Formula & System & Functional & Remark & Binding energy (positive if bound) relative to 2 free H atoms (charge +2 before and after) [eV] & Binding energy (positive if bound) relative to 2 free H atoms (Fermi level at the CBM of amorphous InGa3Zn2O8) [eV] \\
\hline
missing O atom with 2 H atoms added, near the boundary of amorphous Al2O3 on amorphous InGa3Zn2O8 & depth in a-Al2O3 = 1.2 Å, relative to interface 1 & r2SCAN meta-GGA & one site in one model; a nearby site is lower; a lower state of another sort isn't counted; includes a wider rearrangement of the stack; a lower structure may be missing; not checked against measurements & 5.39 & 5.39 \\